## BaSrPt2Ga4 (Amm2)
r2SCAN results
mean Bader charge (Ba): 1.23 e
mean Bader charge (Sr): 1.40 e
mean Bader charge (Pt): -1.48 e
mean Bader charge (Ga): 0.08 e

## La2CoGa2 (P-1)
r2SCAN results
mean Bader charge (La): 1.21 e
mean Bader charge (Co): -0.84 e
mean Bader charge (Ga): -0.79 e

## Ca2Au2Ge (C2/c)
r2SCAN results
mean Bader charge (Ca): 1.40 e
mean Bader charge (Au): -1.06 e
mean Bader charge (Ge): -0.69 e

## Ni4Cu3Si (I4/mmm)
r2SCAN results
mean Bader charge (Ni): -0.14 e
mean Bader charge (Cu): 0.04 e
mean Bader charge (Si): 0.43 e